With rSCAN, we obtain for orthorhombic Zr$_{2}$Ti$_{2}$CrN$_{5}$ in No. 71 (uniaxial strain ε = +4.5% along [100]) a density of states within about 0.2 eV of the Fermi energy of 0.362 states/eV per atom, a spin polarization ratio near the Fermi energy of 9.43 % and a maximum spin magnetic moment on a single atom of 2.898 μB. With optB88-vdW, we obtain for Sr2IrPdO6 in I4/m (on the lattice of Sr2IrNiO6) a density of states within about 0.2 eV of the Fermi energy of 0.514 states/eV per atom, a spin polarization ratio near the Fermi energy of -41.83 % and a maximum spin magnetic moment on a single atom of 0.838 μB. Calculations on rhombohedral In$_{3}$AlAsSb$_{3}$ in No. 160 with PBE+D4 yield a density of states within about 0.2 eV of the Fermi energy of 0.488 states/eV per atom. Calculations on tetragonal HfCd in No. 129 (in the TiCd lattice) with LAK yield a density of states within about 0.2 eV of the Fermi energy of 0.359 states/eV per atom and an average v$_{F}$ of 6.158 10⁵ m/s. Calculations on orthorhombic Ru$_{3}$Ir$_{5}$ in No. 38 (under biaxial strain of +1.2% in the (001) plane) with LAK (remark: doubtful: the k-mesh, or the interpolation on it, may be too coarse) yield a density of states within about 0.2 eV of the Fermi energy of 0.966 states/eV per atom. In experiments on Rh (fcc, Fm-3m) at ambient pressure, the melting point is 1964 °C. Calculations on fcc rhodium metal (P = 6 GPa) with DFT (PBEsol) yield a density of states within about 0.2 eV of the Fermi energy of 1.220 states/eV per atom, an average v$_{F}$ of 6.411 10⁵ m/s and a m.p. of 2423 K. With DFT (PBEsol), we obtain for RuCo2Cu in C2/m (+3.6% uniaxial strain along [010]) (remark: not the ground state) a density of states within about 0.2 eV of the Fermi energy of 1.492 states/eV per atom, an average v$_{F}$ of 2.107 10⁵ m/s, a spin polarization ratio near the Fermi energy of -10.21 %, a maximum spin magnetic moment on a single atom of 1.131 μB, an E(ε) − E(0) of 9.552 meV per atom and a uniaxial stress σ (positive in tension) of 7.182 GPa. Calculations on cubic TiCo in No. 221 (P = 8 GPa) with RPBE (remark: doubtful) yield a density of states within about 0.2 eV of the Fermi energy of 0.868 states/eV per atom, a spin polarization ratio near the Fermi energy of 44.49 % and a maximum spin magnetic moment on a single atom of 0.933 μB. Calculations on orthorhombic ordered Hf$_{0.75}$Ti$_{0.25}$N in No. 25 (ε = -2.25% along [001], all other strain components zero) with vdW-DF (remark: doubtful) yield a density of states within about 0.2 eV of the Fermi energy of 0.291 states/eV per atom. In experiments on Ni (Fm-3m), the shear modulus is 76 GPa (electroformed), the Young's modulus is 199.5 GPa (293 K, unmagnetised, soft) and the C11 is 245 GPa (single crystal, 300 K). Calculations on γ-nickel with r2SCAN meta-GGA yield a density of states within about 0.2 eV of the Fermi energy of 1.273 states/eV per atom, an average v$_{F}$ of 3.439 10⁵ m/s, a spin polarization ratio near the Fermi energy of -77.54 %, a modulus of rigidity (Hill average) of 107.1 GPa, a polycrystalline Young's modulus (Hill) of 276.4 GPa and a C$_{11}$ of 310.8 GPa. Calculations on orthorhombic CoAg$_{3}$ in No. 25 (ε = +3% along [100], all other strain components zero) with PW91 yield a density of states within about 0.2 eV of the Fermi energy of 0.981 states/eV per atom, a spin polarization ratio near the Fermi energy of -74.49 % and a maximum spin magnetic moment on a single atom of 1.819 μB. With DFT (PBEsol), we obtain for orthorhombic aluminum antimonide (AlSb) in No. 63 (uniaxial strain ε = -3% along [010]) a density of states within about 0.2 eV of the Fermi energy of 0.333 states/eV per atom, an E(ε) − E(0) of 1.250 meV per atom and a uniaxial stress σ (positive in tension) of -0.758 GPa.